formula	symmetry	case	method	remark	result
RbLiTe	P4/nmm	-	r²SCAN	-	calculated E_g 2.86 eV
TiNbAl₄ intermetallic	F4̄3m	in the LuNbAl₄ lattice	GGA-PBEsol	-	density of states within about 0.2 eV of the Fermi energy 0.537 states/eV per atom
indium tin fluoride (InSnF₅)	Immm	-0.75% (001) biaxial strain	r2SCAN+SOC	-	elastic strain energy 0.763 meV/atom; half-trace of the in-plane stress tensor (compression negative) -0.811 GPa
hexagonal Li3P	P63/mmc	at 12 GPa	GW (G0W0 from PBEsol)	-	calculated E_g 1.11 eV
ordered Sn₁.₅Ge₁.₅N₄	R3̄m	-	GGA-PBEsol	doubtful	total (electronic + ionic) dielectric constant 17.5
strontium lanthanum hafnium oxide (SrLa₂HfO₆)	R3̄	-	GGA-PBEsol	-	E_f -3.36 eV/atom
BaZnGa2Al	I-4m2	-	PET-MAD-S 1.6 (machine-learned potential)	without LO-TO splitting	highest-frequency Γ mode without LO–TO splitting 256 cm⁻¹
Fe6Al3VSi2	Cmmm	+0.8% uniaxial strain along [001]	GGA-PBEsol	without LO-TO splitting	highest-frequency Γ mode without LO–TO splitting 396 cm⁻¹
tungsten molybdenum titanium carbide (WMoTiC₃)	P6̄	-	r²SCAN	-	atomic volume 10.5 Å3/atom
Al₂NP	P4̄m2	-	GGA-PBEsol	-	lowest zone-center optical phonon frequency (negative if imaginary) 209.8 cm⁻¹
CaCu2SiS4	I-42m	-	r2SCAN+D3(BJ)	-	atomic volume 19.1 Å3/atom
calcium platinum tungsten oxide (CaPtWO₆)	P312	-	GGA-PBEsol	-	second-order elastic constant C13 76.10 GPa; second-order elastic constant C33 106.1 GPa; second-order elastic constant C44 44.10 GPa; ν (Hill average) 0.322; longitudinal wave velocity of the polycrystalline aggregate 4.735 km/s; transverse wave speed c_T in a polycrystalline solid 2.428 km/s
MgZr4Zn	P4/mmm	-	GGA-PBEsol	-	ρλ perpendicular to the c-axis 11.80 10⁻¹⁶ Ω m²; ρ_0λ along c 20.98 10⁻¹⁶ Ω m²; ν (Hill average) 0.366; longitudinal wave velocity of the polycrystalline aggregate 3.817 km/s; transverse wave speed c_T in a polycrystalline solid 1.755 km/s; Debye temperature derived from elastic moduli 213.4 K
Mg4SiGeO8	F-43m	-	HLE16	-	calculated E_g 4.86 eV
TlSeO₃F	P2₁/m	-	r²SCAN	-	mean electronic dielectric constant ε_∞ 3.756; direction-averaged n(0) 1.938
HfW5Ga2	P-4m2	-	GGA-PBEsol	doubtful	density of states within about 0.2 eV of the Fermi energy 0.428 states/eV per atom